Calculated properties

Task: estimate the r2SCAN meta-GGA result for Ti3Hg2B4 in #71.
Answer: density 8.74 g/cm³, energy above competing phases 113 meV/atom, cohesive energy 5.07 eV/atom and states at Fermi level 0.34 per eV per atom

Task: estimate the r2SCAN meta-GGA result for Ta22TlGa5SnC16 in R3m.
Answer: density 13.39 g/cm³, energy above competing phases 30 meV/atom, cohesive energy 7.63 eV/atom and states at Fermi level 0.30 per eV per atom

Q: What does r2SCAN meta-GGA give for CsGaTeSe in C2/c?
A: The density is 4.63 g/cm³, the energy above competing phases is -14 meV/atom and the cohesive energy is 3.13 eV/atom.

Q: What does r²SCAN+D4 give for Ta5SeS in #107?
A: The density is 13.39 g/cm³, the energy above competing phases is 27 meV/atom and the states at Fermi level is 0.56 per eV per atom.